Simulation summary

| Crystal | System | Theory | Remark | Result |
|---|---|---|---|---|
| wurtzite CoO(0001) with 5.7 bridging OH per nm² (a model of cobalt's native oxide) | reaction MoCl5 → MoCl4* + Cl* at a full inhibitor layer of acetylacetone (enol) (bound by Hacac + OH* → C5H7O2* + H2O; 2.8 per nm²), 1.40 nm² cell, gas at 10 Pa | transition-state theory on r2SCAN+rVV10 | not checked against measurements; a higher saddle may lie on the way; from a constrained structure, not a true saddle; its electronic state is in doubt; other bonds change too; with estimated vibrations | log10(k_−1/s⁻¹) for the reverse step at 400 °C 9.8 |
| bare Ru(0001) | reaction TiCl4 → TiCl4* (between the inhibitors) at a full inhibitor layer of butanethiol (bound by BuSH → C4H9S* + ½ H2; 5.7 per nm²), less one molecule per cell,, 1.57 nm² cell, gas at 10 Pa | transition-state theory on optB88-vdW//r2SCAN+rVV10 | not checked against measurements; each molecule is taken to wait as the bound ion; from a constrained structure, not a true saddle; the inhibitors move aside, over an unknown barrier; the top may be a constrained point on the way into the layer; with estimated vibrations | log10(k_−1/s⁻¹) for the reverse step at 250 °C -1.5; log10 of the reactive sticking probability at 250 °C -2.2 |
| bare (110) face of tungsten | reaction Hf(OiPr)4 → Hf(OiPr)3* + OiPr* (Hf(OiPr)4 = tetraisopropoxohafnium) at a full inhibitor layer of butanethiol (bound by BuSH → C4H9* + S* + ½ H2; 2.7 per nm²), 1.48 nm² periodic slab, gas held at 10 Pa | transition-state theory on optB88-vdW//r2SCAN+rVV10 | not checked against measurements; an unconfirmed saddle; the inhibitors move aside, over an unknown barrier; with estimated vibrations | log10(k_−1/s⁻¹) for the reverse step at 250 °C 3.0 |
| bare TiN(100) | reaction MoO2Cl2 → MoO2Cl* + Cl* at a full inhibitor layer of ethanethiol (bound by EtSH → C2H5S* + ½ H2; 5.0 per nm²), less one molecule per cell,, 1.78 nm² cell, gas at 10 Pa | transition-state theory on r2SCAN+rVV10 | not checked against measurements; from a constrained structure, not a true saddle; its electronic state is in doubt; other bonds change too; the inhibitors move aside, over an unknown barrier; with estimated vibrations | log10(k_−1/s⁻¹) for the reverse step at 400 °C 7.1 |
| amorphous Al₂O₃ with 7.2 OH per 100 Å² of surface | reaction [C2H5S2]* + MoO2Cl2 → Cl* + [C2H5S2]MoO2Cl at a full inhibitor layer of 1,2-ethanedithiol (bound by ethanedithiol + OH* → C2H5S2* + H2O; 2.7 per nm²), 1.11 nm² periodic slab, gas held at 10 Pa | transition-state theory on rev-vdW-DF2//r2SCAN+rVV10 | not checked against measurements; an unconfirmed saddle; in the adsorbed product the ligand only bridges to the surface; one patch of a glass that a learned potential made; the slab has a lower form; with estimated vibrations | log10(k_−1/s⁻¹) for the reverse step at 400 °C 7.4 |
| amorphous SiO₂ with 4.1 OH per 100 Å² of surface | reaction O-H* + MoCp2H2 → O-MoH(C5H5)2* + H2 (MoCp2H2 = bis(cyclopentadienyl)dihydridomolybdenum), 1.45 nm² periodic slab, gas held at 10 Pa | transition-state theory on rev-vdW-DF2//r2SCAN+rVV10 | this method missed its lab check on sticking probabilities; a higher saddle may lie on the way; one patch of a glass that a learned potential made; the reference surface relaxed to a lower form; the slab has a lower form; the surface rearranged as it relaxed | log10(k_−1/s⁻¹) for the reverse step at 250 °C -0.1; log10 of the reactive sticking probability at 250 °C -6.9 |
| non-crystalline Si₃N₄ with 4.3 surface NH₂ and 4.3 surface NH per square nanometer | reaction N-H* + MoCl5 → N-MoCl4* + HCl, 1.16 nm² periodic slab, gas held at 10 Pa | transition-state theory on HSE06-D3(BJ)//r2SCAN+rVV10 | r2SCAN+rVV10 missed its lab check on sticking probabilities; its edge-sharing tetrahedra may be unusually reactive; one patch of a glass that a learned potential made; the adsorbed by-product has given its proton to another atom; the slab has a lower form | log10(k_−1/s⁻¹) for the reverse step at 250 °C 11.0 |
| amorphous HfO2 with 6.7 OH per nm² | reaction [C6H6N]* + Hf(MeCp)2Me2 → Me* + [C6H6N]Hf(MeCp)2Me (Hf(MeCp)2Me2 = dimethylbis(methylcyclopentadienyl)hafnium) at a full inhibitor layer of aniline (bound by aniline + OH* → C6H6N* + H2O; 4.2 per nm²), 1.19 nm² cell, gas at 10 Pa | transition-state theory on ωB97M-V//r2SCAN+rVV10 | not checked against measurements; a higher saddle may lie on the way; from a constrained structure, not a true saddle; one patch of a glass that a learned potential made; with estimated vibrations | log10(k_−1/s⁻¹) for the reverse step at 250 °C -7.5; log10 of the reactive sticking probability at 250 °C -19.9 |
| bare (111) face of copper | reaction HfCp(NMe2)3 → C11H22HfN3* + H* (by C-H scission; HfCp(NMe2)3 = (cyclopentadienyl)tris(dimethylamido)hafnium) at a full inhibitor layer of 2,2,6,6-tetramethyl-3,5-heptanedione (enol) (bound by Hthd → C11H19O2* + ½ H2; 1.3 per nm²), less one molecule per cell,, 1.48 nm² periodic slab, gas held at 10 Pa | transition-state theory on rev-vdW-DF2//r2SCAN+rVV10 | not checked against measurements; a product has no bond to the surface, and might desorb; the inhibitors move aside, over an unknown barrier; with estimated vibrations | log10(k_−1/s⁻¹) for the reverse step at 250 °C 10.8 |
| bare (110) face of molybdenum | reaction Mo(CO)6 → Mo(CO)5* + CO* at a full inhibitor layer of trimethoxy(phenyl)silane (bound by SiPh(OMe)3 → SiC9H13O3* + ½ H2; 1.3 per nm²), 1.54 nm² periodic slab, gas held at 10 Pa | transition-state theory on rev-vdW-DF2//r2SCAN+rVV10 | not checked against measurements; from a constrained structure, not a true saddle; with estimated vibrations | log10(k_−1/s⁻¹) for the reverse step at 250 °C 8.8; log10 of the reactive sticking probability at 250 °C 0.0 |
| bare (111) face of platinum | reaction [C2H3O2]* + MoCl5 → Cl* + [C2H3O2]MoCl4* at a full inhibitor layer of acetic acid (bound by AcOH → C2H3O2* + ½ H2; 7.2 per nm²), less one molecule per cell,, 1.67 nm² periodic slab, gas held at 10 Pa | transition-state theory on optB88-vdW//r2SCAN+rVV10 | not checked against measurements; a product has no bond to the surface, and might desorb; each molecule is taken to wait as the bound ion; with estimated vibrations | log10(k_−1/s⁻¹) for the reverse step at 400 °C 4.9 |
| disordered RuO2 layer on Ru(0001), with 3.8 OH per nm² (a model of ruthenium's native oxide) | reaction O-H* + SiMe2(NMe2)2 → O-SiMe2(NMe2)* + HNMe2 (SiMe2(NMe2)2 = bis(dimethylamino)dimethylsilane), 1.57 nm² cell, gas at 10 Pa | transition-state theory on r2SCAN+rVV10 | this method missed its lab check on sticking probabilities; a higher saddle may lie on the way; its electronic state is in doubt; one patch of a glass that a learned potential made; with estimated vibrations | log10(k_−1/s⁻¹) for the reverse step at 250 °C 11.6; log10 of the reactive sticking probability at 250 °C 0.0 |